Computed values

At the HSEsol level, Sn2O3 [P2_1/c] shows a calculated direct gap E_g^dir of 2.74 eV, a D_calc of 6.47 g/cm3 and an E_hull (compound itself excluded from the hull) of 22 meV atom⁻¹.

According to HSE06, Cu2InAlTe4 [I-4] has a calculated direct gap E_g^dir of 1.55 eV.

According to r²SCAN, LaAuO3 [Pbcm] has a D_calc of 8.43 g/cm3, an E_hull (compound itself excluded from the hull) of -58 meV atom⁻¹ and an atomization energy per atom of 5.27 eV per atom.

According to r2SCAN+U, Cu2CdO4 [I4_1/a] has an enthalpy of formation of -0.85 eV per atom.

According to r2SCAN+rVV10, LiAlTe2 [I-42d] has a D_calc of 4.05 g/cm3, an E_hull (compound itself excluded from the hull) of -56 meV atom⁻¹ and an atomization energy per atom of 3.42 eV per atom.

According to anisotropic Eliashberg theory in r2SCAN, HoCoGe3 [I4mm] has a T_c (anisotropic Eliashberg, r2SCAN) of 0.0 K.

At the r2SCAN+rVV10 level, a (111) slab of AlCl3 [C2/m] shows a surface formation energy of 0.21 J/m^2.

According to r²SCAN, a (11-20) slab of Rb2IrN2 [P-3m1] has a workfunction of 2.26 eV.

At the ensemble Monte Carlo (on r2SCAN's valleys corrected by HSE06) level, InNbO4 [P2/c] (remark: with couplings borrowed from higher states) shows an electron drift velocity under an applied field of 300 kV/cm of 0.51 10⁷ cm/s.

At the r2SCAN's bands fitted to HSE06's (with spin-orbit coupling) level, In4(P2S6)3 [P2_1/c] shows an input bandgap (HSE06+SOC) of 2.54 eV.

According to r2SCAN, from the Fermi surface, Mg6Cd3In [P2_1/m] has a mean free-carrier plasma frequency ω_pl of 5.35 eV.

According to r²SCAN, the (001) surface of Sc4GeS2 [I4/mmm] has a surface formation energy of 0.75 J/m^2.

At the r²SCAN level, a (01-12) slab of Y2Mg3Zn3 [R3m] shows a surface formation energy of 1.24 J/m^2.

At the r²SCAN level, Sc5Cu2In4 [Pbam] shows a modulus of elasticity in shear of 44 GPa and a Young's modulus of 111 GPa.

At the r²SCAN level, Bi5O2S5 [C2/m] shows an enthalpy of formation of -0.54 eV per atom.

According to r2SCAN+U, LiNbO3-type FeScO3 has an enthalpy of formation of -2.79 eV per atom.

At the r2SCAN+rVV10 level, 3R-NbSe2 (remark: the magnetic order is undecided) shows a magnetic moment per atom of 0.30 μB per atom.

At the r²SCAN level, K3SbS4 [Cmc21] shows an enthalpy of formation of -1.07 eV per atom.

At the r²SCAN level, Y2SnSe [I4_1/amd] (remark: without scattering by electrons; metallic, and in good metals electrons carry most of the heat; the lattice part leaves out scattering by electrons, so may be too high) shows a lattice thermal conductivity κ_a at 300 K from r2SCAN BTE calculations of 13.39 W/(m·K), a lattice thermal conductivity along the b axis at 300 K (BTE, r2SCAN) of 13.39 W/(m·K), a κ_L along c at 300 K (r2SCAN-BTE) of 8.28 W/(m·K), an isotropic average of the lattice thermal conductivity tensor at 300 K without isotopic disorder (phonon Boltzmann equation, r2SCAN meta-GGA) of 12.12 W/(m·K) and a phonon thermal conductivity κ_ph in the direction where it is highest, from the Boltzmann equation with r2SCAN at 300 K of 13.39 W/(m·K).

According to r²SCAN, Fe13Pb2 [P-1] has a calculated band-gap energy of 0.00 eV.

According to r2SCAN+rVV10, BaYAgTe3 [Cmcm] has a calculated direct gap E_g^dir of 1.34 eV.

According to r²SCAN, a (102) slab of Ga4GeSb2Se [I-4] has a surface formation energy of 0.59 J/m^2.

At the r²SCAN level, a (10-11) slab of Ti4Al3 [P6/mmm] shows a surface formation energy of 2.14 J/m^2.

According to r²SCAN, a (11-1) slab of LiGaMo2O8 [P-1] has a surface formation energy of 0.37 J/m^2.

According to derived from displacements and Berry phases for the dielectric response (r2SCAN), Li2MnSnO4 [Pc] has an average frequency ω_avg of the polar lattice vibrations of 340 cm-1.

According to Ziman's formula (on r2SCAN's electron-phonon coupling, with PBEsol's spin-orbit correction), Hf6NiSb2 [P-62m] has a temperature coefficient of the phonon-limited resistivity at 300 K (r2SCAN, with any spin-orbit correction) of 0.351 % per K.

At the phonons alone in r2SCAN, at 300 K level, Ho2Cu4As5 [I4/mmm] shows an electronic mean free path ℓ at T = 300 K from r²SCAN, with any spin–orbit coupling correction included of 7.3 nm and a ρ_ph(300 K) from r2SCAN with any SOC correction of 31.74 micro-ohm cm.

According to r²SCAN, Th2Cu7Al3 [P2/m] has a lowest principal value of ρ_e-ph at 300 K from the r2SCAN functional of 22.29 micro-ohm cm.

According to r2SCAN+U+rVV10, for one domain at 0 K, V3MoO6 [R32] has an absolute value of the piezoelectric charge constant d_33 along the c axis of 0.0 pC/N.

At the HSE06 level, Ag2InGaO4 [P2/m] (temperature: 300) shows a HSE06 κ_ph(300 K) along the crystallographic c axis from the Peierls–Boltzmann equation of 20.90 W/(m·K).

According to r2SCAN+rVV10, HfZr2N4 [Cmcm] has a volume per atom of 12.1 Å^3/atom.

According to HSE06, BiGa2S4 [P4/nnc] has a calculated direct gap E_g^dir of 3.43 eV.